Task: estimate the ωB97X-D3(BJ) result for gaseous ScCl3(C2H4)⁻ (doublet, anion of: trichloro(ethylene)scandium).
Answer: q_Hirshfeld(Sc) 0.33 e, lowest Hirshfeld (stockholder) charge at any one chlorine centre -0.39 e, most positive Cl net atomic charge by Hirshfeld partitioning -0.37 e, Hirshfeld charge on the C2H4 ligand -0.21 e, unpaired spin population on scandium from Hirshfeld analysis 0.36 and minimum stockholder (Hirshfeld) spin population at an individual Cl atom 0.01

Task: estimate the ωB97X-D3(BJ) result for gaseous Sc(SiMe3)Cl2⁺ (doublet, rearranged, cation of: dichloro(trimethylsilyl)scandium).
Answer: q_Hirshfeld(Sc) 0.65 e, per-atom Cl Hirshfeld charge -0.17 e, unpaired spin population on scandium from Hirshfeld analysis 0.36 and integrated spin density on each Cl atom (Hirshfeld partitioning) 0.01

Q: What does ωB97X-D3(BJ) give for gaseous ScI⁻ (doublet, anion of: scandium monoiodide)?
A: The q_Hirshfeld(Sc) is -0.56 e, the q_Hirshfeld(I) is -0.44 e, the unpaired spin population on scandium from Hirshfeld analysis is 0.99 and the unpaired spin population on iodine from Hirshfeld analysis is 0.01.

Task: estimate the ωB97X-D3(BJ) result for gaseous Sc(OMe)⁺ (doublet, cation of: methoxoscandium).
Answer: q_Hirshfeld(Sc) 1.15 e, sum of Hirshfeld atomic charges over the OCH3 ligand -0.15 e, unpaired spin population on scandium from Hirshfeld analysis 1.00 and Hirshfeld spin pop. on OMe 0.00